Computed values

At the PBEsol ΔSCF on r2SCAN+rVV10 geometries level, a C atom (in a molecule with no bond to the surface; bonded to H, 2 C and Hf; one of 8 alike) of intact adsorbed Hf(MeCp)2Me(OMe) on α-cristobalite SiO2(101) with 4.9 single silanols per nm² (coverage 0.61 per nm²) (remark: not checked against measurements) shows a core-level C 1s binding-energy shift (relative to C bonded to H, 2 C and Hf in gaseous Hf(MeCp)2Me(OMe), 1.41, 1.42 and 2.50 Å from its heavy neighbours) of 0.10 eV.